formula & space group & case & functional & result \\
\hline
FeRh$_{3}$Al$_{2}$ & P4/mmm & +3% [100] uniaxial strain, lateral dimensions fixed & r²SCAN & average nearest-neighbor distance ⟨d$_{NN}$⟩ 2.603 Å; shortest Fe–X distance (X in the first shell) 2.618 Å; maximum distance from Fe to its first-shell neighbors 2.618 Å \\
Y$_{3}$Sc$_{2}$GaN$_{6}$ & P3m1 & keeping the Y$_{3}$Sc$_{2}$InN$_{6}$ lattice & GGA-PBEsol & average nearest-neighbor distance ⟨d$_{NN}$⟩ 2.330 Å; average of the 6 shortest interatomic distances from the Ga site 2.261 Å \\
LaIr & R-3m & on the lattice of LaCo & r²SCAN & average nearest-neighbor distance ⟨d$_{NN}$⟩ 2.684 Å; average of the 3 shortest interatomic distances from the Ir site 2.602 Å \\
Hf2AuC & R3m & on the lattice of Nb2AuC & r²SCAN & average nearest-neighbor distance ⟨d$_{NN}$⟩ 2.375 Å; average of the 3 shortest interatomic distances from the Hf site 2.220 Å \\
chalcopyrite magnesium silicon diphosphide & - & keeping the CdSiP$_{2}$ lattice & r²SCAN & average nearest-neighbor distance ⟨d$_{NN}$⟩ 2.338 Å; average of the 4 shortest interatomic distances from the Mg site 2.554 Å \\
MgLaCu2Ge2 & P-3m1 & on the lattice of MgLaPd2Ge2 & r²SCAN & average nearest-neighbor distance ⟨d$_{NN}$⟩ 2.691 Å; average of the 7 shortest interatomic distances from the Cu site 2.686 Å \\
Ti2S4Br3Cl & P1 & on the lattice of Hf2S4Br3Cl & r2SCAN+D3(BJ) & average nearest-neighbor distance ⟨d$_{NN}$⟩ 2.336 Å; average of the 8 shortest interatomic distances from the Ti site 2.584 Å \\
BiAlO$_{3}$ & Cm & keeping the BiGaO$_{3}$ lattice & HSE & average nearest-neighbor distance ⟨d$_{NN}$⟩ 1.919 Å; average of the 5 shortest interatomic distances from the Al site 1.909 Å \\